Calculated properties

crystal & system & theory & remark & mass-weighted displacement ΔQ between the charge states (-3/-4) [amu^½ Å] & largest displacement of an atom between the charge states (-3/-4) [Å] \\
\hline
beta-silicon nitride & $\mathrm{Hg_{Si}}$, spin-polarized, total moment 1 μB at charge state -3 and 0 μB at charge state -4 & DD-r2SCAN & it has rearranged away from the named sites; one charge is never the lowest (negative U); an unsure charge correction & 4.45 & 0.29 \\